First-principles data

Compound	System	Method	Volume per cation site [Å^3]	Axial ratio c/a	Average internal parameter u
wurtzite Al0.67Sc0.33N with Hf on 6.25% of the cation sites and compensating vacancies on 2.08% of the cation sites	stress-free, one quasi-random Al28Sc16Hf3N48 cell	r2SCAN+rVV10	23.47	1.495	0.4051